PBE run on rock-salt TiN in Fm-3m finished: elastic constant C44 = 166.9 GPa, Poisson's ratio (Hill average) = 0.225, longitudinal speed of sound in a polycrystal = 9.938 km/s, transverse speed of sound in a polycrystal = 5.923 km/s, elastic Debye temperature = 918.9 K [measured: C44 = 163 GPa (cubic), Poisson's ratio = 0.19 (cubic), longitudinal speed of sound = 9.4 km/s (Brillouin scattering), transverse speed of sound = 5.72 km/s (Brillouin scattering), Debye temperature = 636 K (rock-salt (B1))]
PBE run on TiTa3Mo4 in Cmm2, +1% biaxial strain in the (010) plane finished: density of states within about 0.2 eV of the Fermi level = 0.941 states/eV per atom